Simulation summary

We ran r2SCAN+rVV10 on a gain peak (mostly the bend of OH bonded to Mg and Si) in the infrared difference spectrum (after less before, reacting groups only, field normal to the surface, 20 cm-1 line width) of the step Mg-O-H* + Hf(NMe2)4 → Mg-O-Hf(NMe2)3* + HNMe2 (earlier: MgCp2 binds at O-H and loses Cp as CpH, then H2O replaces the grafted group's Cp with OH, releasing CpH) on (101)-oriented alpha-cristobalite SiO$_2$ with 4.9 Q3 Si-OH surface sites per nm² (A$_{cell}$ = 1.6 nm²) (remark: not checked against measurements; other bonds also changed, which the equation doesn't show; the product may have lower forms) and found that its IR band strength gained per cell, quoted for a single line with the same peak height is 92 km/mol.
When a gain peak (mostly the Si-H stretch of SiH bonded to three Si) in the infrared difference spectrum (after less before, reacting groups only, field normal to the surface, 20 cm-1 line width) of the step SiH3Cl(g) → SiH3* + Cl* (at two bonded surface atoms (bare Si and bare Si)) on otherwise H-terminated Si(110) (A$_{cell}$ = 1.3 nm²) is calculated with r2SCAN+rVV10 (remark: not checked against measurements; the product may have lower forms), the IR band strength gained per cell, quoted for a single line with the same peak height is 11 km/mol.